DFT results

With HSE06, we obtain for trigonal LaAuCdSb2 (No. 156) an incompressibility of 55 GPa.